In3GaAl6As6Sb4 (space group C2) by DFT-HSE06 -> shortest bond length from Al to its first coordination sphere 2.497 Å, maximum distance from Al to its first-shell neighbors 2.649 Å
In2Al3Ga3P6Sb2 (space group Cm) by DFT-r2SCAN -> shortest bond length from Al to its first coordination sphere 2.348 Å, maximum distance from Al to its first-shell neighbors 2.666 Å
GaAlN2 (space group Cm) by DFT-r2SCAN -> shortest bond length from Al to its first coordination sphere 1.886 Å, maximum distance from Al to its first-shell neighbors 1.910 Å
BaAl4O7 (space group C2/c) by DFT-HSE06 -> shortest bond length from Al to its first coordination sphere 1.722 Å, maximum distance from Al to its first-shell neighbors 1.810 Å
K2Fe2AlGaH12 (space group C2) by DFT-r2SCAN -> shortest bond length from Al to its first coordination sphere 1.789 Å, maximum distance from Al to its first-shell neighbors 1.793 Å
LaAlSe2 (space group Cm) by DFT-HSE06 -> shortest bond length from Al to its first coordination sphere 2.431 Å, maximum distance from Al to its first-shell neighbors 2.584 Å
TiZn2Al5 (space group C2/m) by DFT-r2SCAN -> shortest bond length from Al to its first coordination sphere 2.555 Å, maximum distance from Al to its first-shell neighbors 3.088 Å
GaAl3As2P2 (space group Pm) by DFT-r2SCAN -> shortest bond length from Al to its first coordination sphere 2.365 Å, maximum distance from Al to its first-shell neighbors 2.454 Å